Computed values

compound & space group & functional & remark & result \\
\hline
InGaSb2 & P3m1 & DFT-LDA & - & formation energy -0.08 eV per atom \\
C3H12GaN & R3m & r²SCAN+D3(BJ) & without LO-TO splitting & highest zone-center phonon 3136 cm⁻¹ \\